Calculated properties

[B3LYP] PrY3In4(AsO4)8 (space group I-42m) (remark: 4f levels left out): calculated band gap = 4.4 eV
[r²SCANh] CaHg8Zn7O16 (space group C2/m): average volume per atom = 14 Å³/atom
[DFT-r2SCAN] Ba2Cd2(PO4)2(TeO3) (space group P21/c): bulk modulus K = 54 GPa
[the study of a defect (r²SCAN, against HSE06's band edges)] brookite titanium dioxide (space group Pbca), Cu_i: formation energy of the defect with the Fermi level at mid-gap, under growth conditions that favour it = 0.15 eV, ΔEf of the interstitial (EF at mid-gap, μ of the pure element) = 0.15 eV
[DFT-r2SCAN] stannite Cu2ZnSiTe4 (space group I-42m), (101) surface: γ_surf = 0.4 J m-2
[HSE06, as a correction to r²SCAN] AuSc3O6(110) surface (space group P-1): EA (HSE06) = 3.86 eV, IP (HSE06, most stable facet) = 7.43 eV
[r²SCANh] K2CdO2 (space group Pbcn): enthalpy of formation = -1.3 eV/atom
[r²SCANh] Y8ZrTi3Sn4O28 (space group P2/m): calculated fundamental gap including spin–orbit effects = 4.35 eV, density ρ = 5.72 g/cc, decomposition energy (negative if stable) = 16 meV/atom
[DFT-r2SCAN] Nb3Pt (space group Fm-3m): density ρ = 11.49 g/cc, decomposition energy (negative if stable) = 179 meV/atom, E_coh per atom = 6.52 eV/atom, density of states at the Fermi level = 1.02 per eV per atom; vs observed: Nb3Pt (Pm-3n): density 11.5 g/cm³
[DFT-r2SCAN] Y4CoGa12 (space group Im-3m): bulk modulus K = 87 GPa
[rev-vdW-DF2] SnSe3 (space group P21/m): enthalpy of formation = -0.2 eV/atom
[DD-RSH-CAM, as a correction to r²SCAN+rVV10] Ga7BN8 (space group Cm), (001) surface (remark: from the mean of two faces 0.4 eV apart): E_vac − E_CBM (DD-RSH-CAM) = 2.84 eV, DD-RSH-CAM ionization potential of the most stable surface = 6.70 eV